[r2SCAN+rVV10] Sr₂BiSb₂ (Immm), Sb-121 Mossbauer data: Sb isomer shift relative to InSb = -0.52 mm/s, electric quadrupole interaction parameter eQV_zz for antimony = -14.45 mm/s, EFG V_zz (Sb) = 33.0 ×10²¹ V/m², asymmetry parameter of the electric field gradient at Sb = 0.90
[r2SCAN+rVV10] AgCuSbTe₃ (P2₁/m), Sb-121 Mossbauer data: Sb isomer shift relative to InSb = -4.53 mm/s, electric quadrupole interaction parameter eQV_zz for antimony = 4.14 mm/s, EFG V_zz (Sb) = -9.44 ×10²¹ V/m², asymmetry parameter of the electric field gradient at Sb = 0.13
[r2SCAN+rVV10] RbSr₂SbCl₈ (P2/m), Sb-121 Mossbauer data: Sb isomer shift relative to InSb = -10.79 mm/s, electric quadrupole interaction parameter eQV_zz for antimony = -2.64 mm/s, EFG V_zz (Sb) = 6.01 ×10²¹ V/m², asymmetry parameter of the electric field gradient at Sb = 0.14
[r2SCAN] MgAg₇Zn₂Sb₂ (Cmmm), Sb-121 Mossbauer data: Sb isomer shift relative to InSb = -0.89 mm/s, electric quadrupole interaction parameter eQV_zz for antimony = 1.79 mm/s, EFG V_zz (Sb) = -4.08 ×10²¹ V/m², asymmetry parameter of the electric field gradient at Sb = 0.28
[r2SCAN+rVV10] InCrSbF₆ (P1), Sb-121 Mossbauer data: Sb isomer shift relative to InSb = -7.14 mm/s, electric quadrupole interaction parameter eQV_zz for antimony = 13.83 mm/s, EFG V_zz (Sb) = -31.5 ×10²¹ V/m², asymmetry parameter of the electric field gradient at Sb = 0.28
[r2SCAN] Ti₄SnSbN₂ (P6̄m2), Sb-121 Mossbauer data: Sb isomer shift relative to InSb = 0.24 mm/s, electric quadrupole interaction parameter eQV_zz for antimony = 9.24 mm/s, EFG V_zz (Sb) = -21.1 ×10²¹ V/m², asymmetry parameter of the electric field gradient at Sb = 0.00
[r2SCAN+rVV10] Ca₆SbSe₄ (Cmcm), Sb-121 Mossbauer data: Sb isomer shift relative to InSb = 1.49 mm/s, electric quadrupole interaction parameter eQV_zz for antimony = 6.09 mm/s, EFG V_zz (Sb) = -13.9 ×10²¹ V/m², asymmetry parameter of the electric field gradient at Sb = 0.77
[r2SCAN] AgSbSe₂ (C2/c), Sb-121 Mossbauer data: Sb isomer shift relative to InSb = -5.20 mm/s, electric quadrupole interaction parameter eQV_zz for antimony = 6.74 mm/s, EFG V_zz (Sb) = -15.4 ×10²¹ V/m², asymmetry parameter of the electric field gradient at Sb = 0.67
[r2SCAN] MgAu6Sb (P4/mmm), 121Sb Mössbauer spectrum: Sb isomer shift relative to InSb = -2.80 mm/s, electric quadrupole interaction parameter eQV_zz for antimony = -3.63 mm/s, EFG V_zz (Sb) = 8.28 ×10²¹ V/m², asymmetry parameter of the electric field gradient at Sb = 0.00
[r2SCAN] Ba₂Ni₂Sb₂N (C2/m), Sb-121 Mossbauer data: Sb isomer shift relative to InSb = 0.71 mm/s, electric quadrupole interaction parameter eQV_zz for antimony = 4.98 mm/s, EFG V_zz (Sb) = -11.3 ×10²¹ V/m², asymmetry parameter of the electric field gradient at Sb = 0.79
[r2SCAN] PtSb₂ (Pnnm), Sb-121 Mossbauer data: Sb isomer shift relative to InSb = -0.30 mm/s, electric quadrupole interaction parameter eQV_zz for antimony = -3.54 mm/s, EFG V_zz (Sb) = 8.08 ×10²¹ V/m², asymmetry parameter of the electric field gradient at Sb = 0.27
[r2SCAN+rVV10] TlAg₂SbCl₆ (R3̄), Sb-121 Mossbauer data: Sb isomer shift relative to InSb = -10.46 mm/s, electric quadrupole interaction parameter eQV_zz for antimony = 0.01 mm/s, EFG V_zz (Sb) = -0.013 ×10²¹ V/m², asymmetry parameter of the electric field gradient at Sb = 0.00
[r2SCAN] Ti₅AlSb₃ (P6₃/mcm), Sb-121 Mossbauer data: Sb isomer shift relative to InSb = 1.91 mm/s, electric quadrupole interaction parameter eQV_zz for antimony = 3.56 mm/s, EFG V_zz (Sb) = -8.11 ×10²¹ V/m², asymmetry parameter of the electric field gradient at Sb = 0.31
[r2SCAN] Sc₄SbN₃ (P6₃/mmc), Sb-121 Mossbauer data: Sb isomer shift relative to InSb = -0.26 mm/s, electric quadrupole interaction parameter eQV_zz for antimony = 11.81 mm/s, EFG V_zz (Sb) = -26.9 ×10²¹ V/m², asymmetry parameter of the electric field gradient at Sb = 0.00
[r2SCAN+rVV10] La₈Bi₄SbTe₃ (R3̄m), Sb-121 Mossbauer data: Sb isomer shift relative to InSb = 1.15 mm/s, electric quadrupole interaction parameter eQV_zz for antimony = 0.78 mm/s, EFG V_zz (Sb) = -1.77 ×10²¹ V/m², asymmetry parameter of the electric field gradient at Sb = 0.00
[r2SCAN+rVV10] NaCa₂SbCl₈ (P2/m), Sb-121 Mossbauer data: Sb isomer shift relative to InSb = -10.86 mm/s, electric quadrupole interaction parameter eQV_zz for antimony = -2.80 mm/s, EFG V_zz (Sb) = 6.40 ×10²¹ V/m², asymmetry parameter of the electric field gradient at Sb = 0.05
[r2SCAN+rVV10] Ba2SbAs (Cm), 121Sb Mössbauer spectrum: Sb isomer shift relative to InSb = 0.65 mm/s, electric quadrupole interaction parameter eQV_zz for antimony = -19.28 mm/s, EFG V_zz (Sb) = 44.0 ×10²¹ V/m², asymmetry parameter of the electric field gradient at Sb = 0.01
[r2SCAN+rVV10] Y₅AuSb₂ (Pnma), Sb-121 Mossbauer data: Sb isomer shift relative to InSb = 1.76 mm/s, electric quadrupole interaction parameter eQV_zz for antimony = 2.11 mm/s, EFG V_zz (Sb) = -4.82 ×10²¹ V/m², asymmetry parameter of the electric field gradient at Sb = 0.89
[r2SCAN+rVV10] NaSbBr₄ (C2/c), Sb-121 Mossbauer data: Sb isomer shift relative to InSb = -8.52 mm/s, electric quadrupole interaction parameter eQV_zz for antimony = -5.22 mm/s, EFG V_zz (Sb) = 11.9 ×10²¹ V/m², asymmetry parameter of the electric field gradient at Sb = 0.94
[r2SCAN] La8Ge5Sb (I-4), 121Sb Mössbauer spectrum: Sb isomer shift relative to InSb = 1.18 mm/s, electric quadrupole interaction parameter eQV_zz for antimony = -2.78 mm/s, EFG V_zz (Sb) = 6.33 ×10²¹ V/m², asymmetry parameter of the electric field gradient at Sb = 0.00
[r2SCAN] Ag₂Ni₂SbO₆ (C2/m), Sb-121 Mossbauer data: Sb isomer shift relative to InSb = 6.80 mm/s, electric quadrupole interaction parameter eQV_zz for antimony = 4.77 mm/s, EFG V_zz (Sb) = -10.9 ×10²¹ V/m², asymmetry parameter of the electric field gradient at Sb = 0.61
[r2SCAN+rVV10] Ba₂SbTeSe₅ (Cmc2₁), Sb-121 Mossbauer data: Sb isomer shift relative to InSb = -3.31 mm/s, electric quadrupole interaction parameter eQV_zz for antimony = 5.04 mm/s, EFG V_zz (Sb) = -11.5 ×10²¹ V/m², asymmetry parameter of the electric field gradient at Sb = 0.23
[r2SCAN] Ta₃Sb (P4/mmm), Sb-121 Mossbauer data: Sb isomer shift relative to InSb = 2.79 mm/s, electric quadrupole interaction parameter eQV_zz for antimony = -2.02 mm/s, EFG V_zz (Sb) = 4.62 ×10²¹ V/m², asymmetry parameter of the electric field gradient at Sb = 0.00
[r2SCAN] VSb₂O₅ (Pnma), Sb-121 Mossbauer data: Sb isomer shift relative to InSb = -3.90 mm/s, electric quadrupole interaction parameter eQV_zz for antimony = 16.34 mm/s, EFG V_zz (Sb) = -37.3 ×10²¹ V/m², asymmetry parameter of the electric field gradient at Sb = 0.25
[r2SCAN] Sc₆Sb₂AsSe₃ (C2/m), Sb-121 Mossbauer data: Sb isomer shift relative to InSb = 1.50 mm/s, electric quadrupole interaction parameter eQV_zz for antimony = 0.41 mm/s, EFG V_zz (Sb) = -0.94 ×10²¹ V/m², asymmetry parameter of the electric field gradient at Sb = 0.15
[r2SCAN] MnAu5Sb (P4/mmm), 121Sb Mössbauer spectrum: Sb isomer shift relative to InSb = -2.31 mm/s, electric quadrupole interaction parameter eQV_zz for antimony = -3.74 mm/s, EFG V_zz (Sb) = 8.53 ×10²¹ V/m², asymmetry parameter of the electric field gradient at Sb = 0.07
[r2SCAN] KSbB₂O₆ (Cc), Sb-121 Mossbauer data: Sb isomer shift relative to InSb = 8.97 mm/s, electric quadrupole interaction parameter eQV_zz for antimony = 3.13 mm/s, EFG V_zz (Sb) = -7.14 ×10²¹ V/m², asymmetry parameter of the electric field gradient at Sb = 0.93
[r2SCAN] Hf₆RuSb₂ (P6̄2m), Sb-121 Mossbauer data: Sb isomer shift relative to InSb = 2.33 mm/s, electric quadrupole interaction parameter eQV_zz for antimony = 1.19 mm/s, EFG V_zz (Sb) = -2.72 ×10²¹ V/m², asymmetry parameter of the electric field gradient at Sb = 0.00
[r2SCAN] CuZnSb (F4̄3m), Sb-121 Mossbauer data: Sb isomer shift relative to InSb = 0.11 mm/s, electric quadrupole interaction parameter eQV_zz for antimony = 0.00 mm/s
[r2SCAN] ordered Ni₃Sb₀.₅As₀.₅ (P4/mmm), Sb-121 Mossbauer data: Sb isomer shift relative to InSb = 2.91 mm/s, electric quadrupole interaction parameter eQV_zz for antimony = -0.46 mm/s, EFG V_zz (Sb) = 1.06 ×10²¹ V/m², asymmetry parameter of the electric field gradient at Sb = 0.00
[r2SCAN] Li₄AmSb₂ (R3̄m), Sb-121 Mossbauer data: Sb isomer shift relative to InSb = 1.80 mm/s, electric quadrupole interaction parameter eQV_zz for antimony = -1.16 mm/s, EFG V_zz (Sb) = 2.65 ×10²¹ V/m², asymmetry parameter of the electric field gradient at Sb = 0.00
[r2SCAN] AuSbF₆ (P1̄), Sb-121 Mossbauer data: Sb isomer shift relative to InSb = 9.48 mm/s, electric quadrupole interaction parameter eQV_zz for antimony = -7.06 mm/s, EFG V_zz (Sb) = 16.1 ×10²¹ V/m², asymmetry parameter of the electric field gradient at Sb = 0.10